DFT results

Crystal; Symmetry; System; Method; Remark; Nearest-neighbour distance of Ge in the bulk, charge state 0 [Å]; Löwdin atomic charge on Ge in the bulk (q = 0) [e]; Relaxation volume Ω_rel in the bulk for charge state 0 [Å³]
CSi; F-43m, No. 216; germanium on the silicon sublattice at the Si-core Lomer dislocation, Burgers vector 1/2⟨110⟩, line along ⟨110⟩, glide plane (001), core structure: 5/7 ring, one defect per 12.3 Å of line; r²SCAN; the crystal between the cell's cores is strongly sheared; 1.96; 0.88; 3.0